Computed values

Task: estimate the r2SCAN+rVV10 result for RuCo$_{5}$Al$_{6}$ (space group Cmmm).
Answer: density of states within about 0.4 eV of the Fermi level 0.269 states/eV per atom

Q: What does r2SCAN give for Cu$_{\mathrm{Ni}}$ (14-fold site) in ScNi$_{5}$Al$_{4}$ (space group P4/mmm) (1 in 20)?
A: The density of states within about 0.4 eV of the Fermi level is 0.468 states/eV per atom.

Q: What does PBEsol give for P$_{\mathrm{N}}$ in Z-phase NbCrN (1 in 8)?
A: The density of states within about 0.4 eV of the Fermi level is 0.423 states/eV per atom.

Q: What does PBEsol give for Ra$_{2}$SrPtO$_{6}$ (space group Fm-3m)?
A: The density of states within about 0.4 eV of the Fermi level is 0.649 states/eV per atom.

Q: What does HSE06 give for 4Hb-TaSe2 (space group P63/mmc)?
A: The density of states within about 0.4 eV of the Fermi level is 0.455 states/eV per atom.

Q: What does r2SCAN give for Au$_{\mathrm{Ag}}$ in TaCo$_{4}$Ag (space group F-43m) (1 in 4)?
A: The density of states within about 0.4 eV of the Fermi level is 0.959 states/eV per atom, the spin polarisation near the Fermi level is -54.36 %, the net spin moment of the cell is 21.93 μB and the largest spin moment on one atom is 1.621 μB.

Q: What does vdW-DF-cx give for Ti$_{2}$WMoTe$_{8}$ (space group P-6m2)?
A: The density of states within about 0.4 eV of the Fermi level is 0.417 states/eV per atom.

Q: What does SCAN+rVV10 give for Sc$_{\mathrm{Y}}$ (next to 1 Sn, 6 Y and 7 Zn) in Y$_{6}$Zn$_{5}$Sn (space group Immm) (16.7% Sc)?
A: The density of states within about 0.4 eV of the Fermi level is 0.658 states/eV per atom.

Q: What does HSE12s give for V$_{\mathrm{Ag}}$[0] (next to 10 Ag and 2 Pt) in PtAg$_{7}$ (space group Fm-3m) (32-atom cell)?
A: The density of states within about 0.4 eV of the Fermi level is 0.205 states/eV per atom.

Task: estimate the TM result for epsilon-tantalum nitride (space group P-62m).
Answer: density of states within about 0.4 eV of the Fermi level 0.107 states/eV per atom

Task: estimate the PBEsol result for As$_{\mathrm{Si}}$ in Ag$_{3}$SiTe$_{4}$ (space group I-42m) (1 in 5).
Answer: density of states within about 0.4 eV of the Fermi level 0.471 states/eV per atom

Task: estimate the r2SCAN+D3(BJ)-ATM result for Nb3Au (space group Pm-3n).
Answer: density of states within about 0.4 eV of the Fermi level 1.133 states/eV per atom